Simulation summary

Within r²SCAN, AgSn2Sb in Imma (remark: doubtful) is found to have an average DOS within approximately ±0.4 eV of the Fermi level of 0.464 states/eV per atom and an energy relative to the R3̄m ordering of 33.64 meV per atom. Fe₂Pd₆Au in Fmmm (spins alternating (110) planes) was studied in GGA-PBEsol, where its net spin moment equals 0.0 μB per atom.